Task: estimate the CCSD(T)//ωB97X-D3(BJ) result for electron-impact ion-pair formation from gas-phase CoO(OH)2 giving Co(OH)2⁺ and O⁻ (remark: not checked against measurements; some of this molecule's thresholds have a large triples correction).
Answer: thermochemical threshold at 0 K 10.61 eV

Q: What does B3LYP-D4/C-PCM give for the aqueous cleavage of the Ga-O bond of Ga(OH)2(H2O)-OGa(OH)2(H2O) (a cluster model of Ga2O3) by HO2⁻ (keeping its O-O bond) (3 further explicit waters, etchant at 1 mol/L, a path on which the metal first binds the new group) (remark: this method missed its lab check; the metal has fewer neighbors than in many solids, so may react far more easily than its film; the metal may hold too few waters; ωB97M-V's barriers on metals are below measured ones; forms with a further bridge, which can be much lower, were left out)?
A: The Gibbs free energy increase at 25 °C between the two points that define the ωB97M-V barrier is 46.8 kJ mol⁻¹.

Q: What does DD-RSH-CAM + a hydrogenic model with r²SCAN's band mass give for Hf on Bi's site in BiSbTe3 (P2/m) (an ordered alloy) (remark: an unsure finite-size correction; spin-orbit coupling matters here, and is left out; less sure for a partly filled d or f shell; this method missed its lab check)?
A: The (1+/0) donor level above the valence band is 0.46 eV and the (1+/0) donor level below the conduction band is 0.00 eV.

Q: What does RPBE//rev-vdW-DF2 give for H-precovered Mo(110) (11.4 H per nm²) with adsorbed Mo(CO)6 (1.75 nm² cell) (remark: the same calculation in rev-vdW-DF2 missed its lab check on clean surfaces)?
A: The adsorbate binding energy (negative = attractive) is -1.01 eV and the weakening of adsorption relative to the clean surface (positive if weaker) is 1.04 eV.